PET-OMat-S+D3(BJ) (machine-learned potential) gives a two-dimensional structure of Cd2ZnCl6 (C2/m) (2-layer) an energy of cleavage of 0.20 J m⁻².

PET-OMAD-S (machine-learned potential) predicts that Pd4Si3Ge (Pm) has a volume per atom of 14.8 Å^3/atom.

PBE+D3(BJ) predicts that neutral H in an interstitial position (H_i) in α-SnO (P4/nmm) (periodic cell with 32 atoms) has a maximum change in position of a host atom of 0.515 Å.

RPBE gives a neutral Cd vacancy (V_Cd) in wurtzite CdSe (36-atom supercell, Cd-rich conditions) a formation energy E_f of 3.33 eV.

PBEsol gives a (010) film of TiPtSi2 (about 11 Å thick (on the ordered crystal's own axes), with Ge for the outermost Si) a work function of 4.01 eV.

MACE-MPA-0 (machine-learned potential) predicts that N substituting for B in Sc3BIn (R-3m) (1 in 7) has a ΔE_sub of -3.60 eV.

PBE predicts that BaSb2O6 (P-31m) has a theoretical largest spacing between adjacent energy levels near the Fermi level of 3.124 eV and a theoretical E_LUMO − E_HOMO of 3.124 eV.

PBEsol gives a neutral Al vacancy (V_Al) (next to 4 Al, 6 Ta and 2 Ti) in TiTaAl2 (Amm2) (periodic cell with 24 atoms) a density of states within about 0.4 eV of the Fermi energy of 0.752 states/eV per atom.

r2SCAN gives the rock-salt ScN (001) surface (Fm-3m) (13.4-Å-thick slab) an E_vac − E_VBM of 3.69 eV.

PBE predicts that a neutral Al vacancy (V_Al) in In2AlP2As (Imm2) (pure-element reservoirs, 30-atom supercell) has a formation energy E_f of 4.40 eV.

MACE-MPA-0 (machine-learned potential) gives the (010) surface of NiSi (Pmmn) (9.8 Å film) (remark: doubtful) a surface energy σ of 1.66 J m⁻².

HSE06@PBE gives BiSb3Se2Te4 (Pm) (remark: doubtful: the step to a band edge, which was taken from another method's bands, may not hold here) a theoretical energy gap of 0.00 eV.

PBEsol gives PrNi2B2C (I4/mmm) a ΔHf of -0.50 eV/atom.

rigid-ion Morse (force field) predicts that BaCaSr2Zr4O12 (Imm2) has a highest Γ-point phonon frequency of the simulation cell of 961.7 cm-1.

PBEsol predicts that a slab model of the (11-20) surface of TaN (about 9 Å thick, with niobium in place of the outermost tantalum) has a theoretical energy gap of 0.00 eV.

LAK predicts that the rock-salt SrO (001) surface (10.4-Å-thick slab) has a theoretical lowest direct bandgap of 2.686 eV. As measured, bulk SrO (NaCl type, Fm-3m) has a smallest direct gap of 5.79 eV (single crystal, 2 K, direct gap at X point).

RPBE predicts that FeNiB2 (Pmn21) (remark: doubtful) has a density of states within about 0.2 eV of the Fermi energy of 0.291 states/eV per atom.

PBEsol gives a (001) slab of anhydrite II (CaSO4) (3.5-Å-thick slab) a theoretical energy gap of 4.94 eV.

WC predicts that Cd2HgTe3 (P3m1) has a theoretical E_LUMO − E_HOMO of 0.141 eV.

PBE gives B replacing C (B_C) (site 1 of 5) in Ti2Si3C5 (Cm) (1 out of 15) (remark: doubtful: it includes the strain energy of another functional's geometry) a ΔE_sub of 1.64 eV.

HSE06 predicts that a two-dimensional structure of SnPb3S2Se2 (remark: doubtful: the step to a band edge, which was taken from another method's bands, may not hold here) has an E_vac − E_VBM of 4.79 eV.

PBEsol+D3(BJ) predicts that the theta-Al2O3 (100) surface (5.8-Å-thick slab) (remark: doubtful: it includes the strain energy of another functional's geometry) has a surface energy σ of 1.32 J m⁻². As measured, Al2O3 (phase not stated) has a mean surface energy of 0.9 J/m².

MACE-MPA-0+D3(BJ) (machine-learned potential) predicts that TiSiN2O (Cc) (remark: doubtful: it relaxed to a cell whose proportions differ from the given one's by over 8%) has a K0 of 106 GPa.

r2SCAN gives the (100) surface of TaNi3 (Pmmn) (6.4 Å film) (remark: doubtful: it includes the strain energy of another functional's geometry) a surface energy σ of 2.46 J m⁻².